First-principles data

Formula & System & Theory & Remark & Harmonic wave number of the lowest-energy mode in the band [cm-1] & Highest harmonic frequency in the band [cm-1] & Harmonic frequency (E ⊥ surface) [cm-1] & Harmonic IR band position for light polarized parallel to the surface [cm-1] \\
\hline
SiO2(101) (α-cristobalite, 4.9 single silanols/nm²) & band of the antisymmetric C-H stretch of CH3 bonded to Si (6 modes per cell) at the reacting site before the step O-SiMe3* + SiCl4 → O-SiCl3* + SiMe3Cl (earlier: SiMe3(NMe2) binds at O-H and loses NMe2 as HNMe2), 1.6 nm² supercell & r2SCAN+rVV10 & such values missed their lab check in r2SCAN+rVV10 & 3089 & 3098 & 3097 & 3091 \\